Within HSE06 ΔSCF on r²SCAN+rVV10 geometries, a C atom (in C3H5O2; bonded to 2 O and C) of reacted EtCOOH (split into C3H5O2 (on Si) and H (on O)) on dried a-SiO<sub>2</sub> with strained, exposed Si atoms and 1.4 free OH groups per nm² (adsorbed at a surface density of 0.69 × 10¹⁴ per cm²) (remark: its lab check passed, but had no case like this; one small patch, and a learned potential made the glass; the surface is metastable, as it has a lower form; other products may be lower; less sure, as electrons probably drifted into a level that the hole pulls down) is found to have a C 1s binding energy (referenced to the vacuum level of the adsorbate-free surface, calibrated to one measured line) of 295.22 eV.